Computed values

- La2S3 [#62]: DFT (LDA) longest La–X distance (X = first-shell neighbor) 3.074 angstrom
- orthorhombic LaScO3 [Pnma], -1.5% uniaxial strain along [001]: DFT-PBEsol longest La–X distance (X = first-shell neighbor) 2.865 angstrom, mean ε_trans 0.506 %
- AlLaO3 [#74], -1% uniaxial strain along [001]: DFT-PBEsol longest La–X distance (X = first-shell neighbor) 2.863 angstrom, mean ε_trans 0.227 %